Computed values

Formula, Space group, System, Method, Remark, Result
ZrSi2-type LuGe2(111), -, -, r²SCAN, -, work function 4.0 eV
K3Sr2SbO6, C2/m, -, r²SCAN, -, formation energy -2.2 eV per atom
Hf-Sn compound Hf3Sn, P6_3/mmc, (0001) face, r²SCAN, -, work function 4.2 eV
CoPt3O6 (cobalt platinum oxide), Cmmm, -, Boltzmann equation in the hybrid HSE06, without scattering by spins, ratio of the best direction's lattice thermal conductivity to the worst's at 300 K by the Boltzmann equation in HSE06 1.89; lattice thermal conductivity in its worst direction at 300 K by the Boltzmann equation in HSE06 21.27 W/(m K); mean lattice thermal conductivity in HSE06 at 300 K 29.55 W/(m K)
Ni4Ge3Si(103), P2_1/m, spin polarization neglected, r²SCAN, -, work function 4.8 eV
Mg2CoV2O8 (magnesium cobalt vanadium oxide), Cmce, -, r2SCAN+U, without LO-TO splitting, highest zone-center phonon 904 cm⁻¹
LiAgAl2Se4 (lithium silver aluminum selenide), I-4, temperature: 300, HSE, -, lattice thermal conductivity along c at 300 K by the Boltzmann equation in HSE06 2.60 W/(m K)
Sr2PtN2 (strontium platinum nitride), I4/mmm, -, r²SCAN, -, "highest vibration at Γ, without the longitudinal shift 718 cm⁻¹; lowest optical vibration 110 cm⁻¹; root-mean-square frequency of the vibrations 291 cm⁻¹"